At the HSEsol level, GaAl5N3As3 in P3m1, no. 156 (on the lattice of GaAl5N3P3) shows a theoretical Eg of 0.00 eV.
According to PBEsol, Sn5SiC2 in R3m, no. 160 has a theoretical Eg of 0.00 eV.
According to HSE06, Ga2AlB2Sb5 in R3m, no. 160 has a theoretical Eg of 0.22 eV.
According to HSE06, Na2MnSnS4 in I-4, no. 82 (on the lattice of Na2MnSnSe4) (remark: doubtful: it relaxed to a cell whose proportions differ from the given one's by over 8%) has a theoretical Eg of 2.88 eV. Measurements on unstrained NaSn0.5Mn0.5S2 (alloy, trigonal, R-3m) find a band gap of 0.7 eV.
At the LDA level, SrZn2Si2N in Fmmm shows a theoretical Eg of 0.00 eV.
At the HSE06 level, BeTe in P4_2/mnm, no. 136 shows a theoretical Eg of 2.63 eV. Experiment gives BeTe (F-43m) a band gap of 2.8 eV (indirect).
According to HSE06, Na3LuBr6 in R3, no. 146 has a theoretical Eg of 5.71 eV.
According to M11, CdAlSiN3 in P2_1, no. 4 has a theoretical Eg of 8.70 eV.
At the LAK level, ZnSe in P4_2/mnm, no. 136 shows a theoretical Eg of 2.19 eV. Experiment gives ZnSe (F-43m) a band gap of 2.8 eV (0 K).
At the HSE06 level, A15 V3Sn in Pm-3n, no. 223 (+1% biaxial strain in the (001) plane, other dimensions held) shows a theoretical Eg of 0.00 eV. As measured, unstrained V3Sn (A15, Pm-3n) has a band gap of 0 eV (a metal, no gap).
According to vdW-DF-C09, TaCuZn2 in P4/mmm, no. 123 has a theoretical Eg of 0.00 eV.
At the r2SCAN level, Cu2CdSnSSe3 in Cm, no. 8 (+3% uniaxial strain along [010], other dimensions held) shows a theoretical Eg of 0.00 eV.
According to HSE12s, Ag2NiSn in P4/mmm, no. 123 has a theoretical Eg of 0.00 eV.
According to r2SCAN+SOC, TiGe3O8 in C2/m (on the lattice of SnGe3O8) has a theoretical Eg of 2.04 eV.
At the HSE06 level, Cd3MgO4 in Pmmm, no. 47 (on the lattice of Ca3MgO4) shows a theoretical Eg of 1.19 eV.
At the PBE0 level, MgZnO2 in P-3m1 (at 10 GPa) shows a theoretical Eg of 4.76 eV. As measured, Mg0.5Zn0.5O (alloy) has a band gap of 4.5 eV (film, metastable solid solution).